formula, space group, case, method, result
Ga2Fe3Tc4, "P-1, triclinic", (01-1) surface, r2SCAN meta-GGA, γ_surf 2.42 J m⁻²
rock salt ZrSe, -, spin-paired calculation, r2SCAN meta-GGA, volume per atom 20.5 Å^3/atom